| Compound | Case | Method | Remark | Isotropic ¹⁹⁷Au hyperfine coupling a [MHz] | Axial ¹⁹⁷Au hyperfine coupling b (A∥ = a + 2b) [MHz] |
|---|---|---|---|---|---|
| 4H-silicon carbide | Au(Si) defect, 4H polytype, charge +1, spin 1, on the hexagonal site of Si, about Cs symmetry, nucleus: Au with 4 C at 2.09 to 2.14 Å, part of the defect, 2.14 Å from the atom with the most spin | r2SCAN on HSE06 geometries | transition-metal guests' couplings missed their lab check; the ground state is unsure; the orbital term is left out, and may be large | -74.1 | -9.45 |